Calculated properties

HSE06 run on Cu2 Yb1 in P63/mmc, Au_{Cu} (site 2 of 2), 4.17% Au (remark: doubtful) finished: density of states N(E) averaged over approximately EF ± 0.4 eV = 0.403 states/eV per atom
HSE06 run on RuCo2Pt2Al5 in Amm2 finished: density of states N(E) averaged over approximately EF ± 0.4 eV = 0.210 states/eV per atom